| compound | case | functional | remark | result |
|---|---|---|---|---|
| O-deficient site (V_O) with added N close to the a-Al2O3/a-In3GaZn2O8 interface | 0.6 Å into the amorphous In3GaZn2O8 from interface 2 | HISS | one site in one model; includes a wider rearrangement of the stack; the same calculation in HSE06 missed its lab check | trap energy E_T − E_V for the +3/+1 transition, with respect to the a-In3GaZn2O8 valence band 1.95 eV; trap energy E_T − E_V for the +3/0 transition, with respect to the a-In3GaZn2O8 valence band 1.98 eV |
| hydrogen interstitial near the heterointerface of an amorphous HfO2 film on amorphous In3GaZn2O8 | 0.1 Å into the amorphous HfO2 from interface 2, bonded to 1 O at charge +1, bonded to 1 Hf + 1 In at charge -1 | HSE06 | one site in one model; one charge is only metastable; its depth differs with its charge; this method missed its lab check | trap energy E_T − E_V for the +1/-1 transition, with respect to the a-In3GaZn2O8 valence band 3.31 eV; CTL (+1/-1) depth below the a-In3GaZn2O8 CBM -1.05 eV; trap energy E_T − E_V for the +1/-1 transition, with respect to the a-HfO2 valence band 3.27 eV; CTL (+1/-1) depth below the a-HfO2 CBM 2.28 eV |